Simulation summary

[TASK] Al4GaNP4 [Imm2, No. 44], +2% strain along [001], no Poisson relaxation: calculated smallest direct gap = 1.443 eV
[DFT-r2SCAN] Y5Ti3N8 [R-3m, No. 166], +1.6% strain along [1-100], no Poisson relaxation: density of electronic states g(E) within roughly 0.4 eV on either side of the Fermi level = 0.287 states/eV per atom, E(ε) − E(0) = 3.774 meV atom⁻¹, uniaxial stress (tension positive) = 5.925 GPa
[SevenNet-l3i5 (machine-learned potential)] NbCo4Al3 [I4/mmm, No. 139]: G_H = 59.96 GPa, Hill-averaged Young's modulus = 162.9 GPa, elastic stiffness constant C11 = 292.3 GPa, elastic stiffness constant C12 = 112.8 GPa, elastic stiffness constant C13 = 171.3 GPa, elastic stiffness constant C33 = 225.5 GPa
[DFT-r2SCAN] LaIrPd [Imma], +3% biaxial strain in the (001) plane: mean atomic volume = 20 Å3/atom
[DFT (LDA)] Co4ZnIn3 [P4/mmm, No. 123]: density of electronic states g(E) within roughly 0.2 eV on either side of the Fermi level = 0.677 states/eV per atom
[r2SCAN+rVV10] VSnS2Se2 [Pm, No. 6]: net spin moment = 0.1 μ_B/atom
[optB86b-vdW] FeAl2B2 [P4/mbm, No. 127]: mean atomic volume = 10 Å3/atom
[DFT-r2SCAN] Ga5Al2P4Sb3 [R3m], +2.4% biaxial strain in the (10-10) plane, other dimensions held: E(ε) − E(0) = 13.27 meV atom⁻¹, mean in-plane stress σ_∥ (positive = tensile) = 3.615 GPa